K₂ZnGeCl₆ (R3, no. 146), -1.5% (10-10) biaxial strain | HSE06 | calculated VBM–CBM gap: 4.84 eV
Hf₃MoRu₂ (P4/mmm, no. 123) | HSE06 (remark: without LO-TO splitting) | highest-frequency Γ mode without LO–TO splitting: 231 cm-1
LaMgZn₂ (Amm2, no. 38) | HSE06 (remark: without LO-TO splitting) | highest-frequency Γ mode without LO–TO splitting: 191 cm-1
NbPt₂ (I4/mmm, no. 139) | GGA-PBEsol | directionally averaged resistivity–mean free path product: 13.07 10⁻¹⁶ Ω m² | ρλ figure of merit for basal-plane transport: 14.13 10⁻¹⁶ Ω m² | ρ0λ along c: 11.37 10⁻¹⁶ Ω m² | ν_VRH: 0.377
MgBe₂Se₂S (Cc, no. 9) | GGA-PBEsol | incompressibility: 71 GPa
RuRh₃Al₄ (P4/mmm, no. 123), fixed RuCo₃Al₄ cell | LDA | N(E) within ~0.2 eV of EF: 0.191 states/eV per atom
rock-salt BaO (Fm-3m) | r²SCAN | unit-cell parameter a: 5.544 Å | theoretical density: 5.977 g/cm³ | average nearest-neighbor distance: 2.772 Å [measured: a = 5.539 Å, density = 5.992 g/cm³]
Ir₂B₃ (P6₃/mmc, no. 194) | r²SCAN (remark: without LO-TO splitting) | highest-frequency Γ mode without LO–TO splitting: 665 cm-1
BaLa2Ni (R3m) | GGA-PBEsol (remark: without LO-TO splitting) | highest-frequency Γ mode without LO–TO splitting: 149 cm-1
SrCaSF₂ (P4/mmm, no. 123), (2+2) SL | r²SCAN | ε(0): 18.6
RbGeP (R3m, no. 160) | LDA | θD^el: 290.0 K
Pb₄Zn₂SnTe₇ (R3m, no. 160) | HSE06 | calculated VBM–CBM gap: 0.00 eV
Cs₂SeSO₅ (P1, no. 1) | MACE-MPA-0 (machine-learned potential) | volume: 26.7 Å³/atom
Ti₂GaB₆ (R-3m, no. 166) | GGA-PBEsol (remark: without LO-TO splitting) | highest-frequency Γ mode without LO–TO splitting: 940 cm-1
ordered Cs₀.₅Rb₁.₅N₃I (P4, no. 75) | r²SCAN (remark: doubtful) | reciprocal of the direction-averaged inverse hole effective mass: 3.467 m_0
Ga4Sb3P (P-43m), -3% uniaxial strain along [111] | LAK | volume: 27.4 Å³/atom